First-principles data

Task: estimate the LAK on r2SCAN geometries result for an In atom (bonded to 6 O; 3.58 Å from the defect) at interstitial H (charge -1; as a hydroxyl; nearest metals In at 2.6 Å, Ga at 2.8 Å, Ga at 2.8 Å, In at 2.9 Å and Ga at 3.0 Å) in indium gallium oxide (amorphous, 3 In per 1 Ga) (remark: such values missed their lab check, which had only other elements; a learned potential made the glass; it may ionize in a larger cell; metals trap two of the electrons, and in HSE06 such forms are almost never as stable as charge +1).
Answer: quadrupole coupling constant C_Q of ¹¹⁵In -270 MHz